Calculated properties

Ti2SiAsTe2 in P-4m2 by DFT (r2SCAN) -> density of states within about 0.2 eV of the Fermi energy 0.326 states/eV per atom
AgTlTe in P-6m2 by DFT-PBEsol -> bulk modulus B 36 GPa
Ba2Al4Si3Ge in P-4m2 by SG4 -> volume per atom 21.4 Å³ per atom
Sr2MgSb2 in Cmc21, -1.6% uniaxial strain along [001] by hybrid DFT (HSE06) -> theoretical electronic band gap 1.34 eV
In4N3Sb in P3m1 by PET-OMat-S (machine-learned potential) (remark: without LO-TO splitting) -> highest phonon wavenumber at q = 0 (without LO–TO splitting) 555 cm-1
Cs2Rb2BeAsP in R3m by RS-DDH -> theoretical electronic band gap 2.02 eV
SnSi4Ge2C in Pm by hybrid DFT (HSE06) -> theoretical electronic band gap 0.00 eV
CuPt4 in I4/m by DFT (r2SCAN) -> volume per atom 14.6 Å³ per atom